Crystal; Space group; System; Theory; Calculated band gap [eV]
HfTi2Ta3N6; Pmm2; +1.5% uniaxial strain along [001]; AM05; 0.0